Simulation summary

According to DFT (r2SCAN+U), RuFeO$_4$ [I4$_1$md, No. 109] (start: r²SCAN+U) has a starting DFT+U (r2SCAN+U) gap for G0W0 of 0.33 eV. According to DFT (r2SCAN+U), Mn4VO5 [I4/m] (start: r²SCAN+U) has a starting DFT+U (r2SCAN+U) gap for G0W0 of 0.97 eV.